DFT results

Within r2SCAN molecular dynamics, the recoil ejection of HfF from the surface of m-HfO2(-111) + 0.8 HF nm⁻² (added to the bare surface) (single trajectory, E_recoil = 16.88 eV, HfF with its bridging ligands kicked collectively along the outward normal, 6 Hf–O + 1 F–Hf bonds to the surface, Hf depth 1.71 Å below the top atom, cell area 1.31 nm², 0 K, leaving fragment = kicked atoms + ligands still attached − any lost) (remark: may be off, as the trajectory didn't conserve energy well) is found to have a kinetic energy of the departing fragment along the surface normal at t = 13.3 fs of 14.89 eV, a kinetic energy of the departing fragment along the surface normal at t = 26.8 fs of 11.63 eV, a kinetic energy of the departing fragment along the surface normal at t = 43.3 fs of 8.37 eV, a kinetic energy of the departing fragment along the surface normal at t = 62.8 fs of 5.43 eV, a kinetic energy of the departing fragment along the surface normal at t = 86.8 fs of 2.89 eV and a kinetic energy of the departing fragment along the surface normal at t = 119.8 fs of 1.94 eV.
The reaction Sn-O-H* + SiH(NMe2)3 → Sn-O-SiH(NMe2)2* + HNMe2 (next cycle's ligand exchange; following O-H* + SnCl4 → O-SnCl3* + HCl and then O-SnCl3* + H2O → O-SnCl2(OH)* + HCl and then O-SnCl2(OH)* + H2O → O-SnCl(OH)2* + HCl and then O-SnCl(OH)2* + H2O → O-Sn(OH)3* + HCl; the grafted Sn is bonded to one O and one OH of the surface) on α-cristobalite SiO2(101) with 4.9 single silanols per nm² (1.63 nm² cell) was studied in transition-state theory on r2SCAN+rVV10 (remark: this method missed its lab check on barriers; a lower path may exist; the barrier may be largely the molecule's release from another site; the starting surface has a lower form), where its log10(kf/s⁻¹) at 100 °C starting from the adsorbed pre-reaction complex equals 5.6, its log10(kf/s⁻¹) at 200 °C starting from the adsorbed pre-reaction complex equals 7.2, its log10(kf/s⁻¹) at 300 °C starting from the adsorbed pre-reaction complex equals 8.2 and its log10(kf/s⁻¹) at 400 °C starting from the adsorbed pre-reaction complex equals 8.9.